Crystal; Space group; Functional; Bulk modulus B0 [GPa]
CaSn2F6; P21/c; r2SCAN+rVV10; 30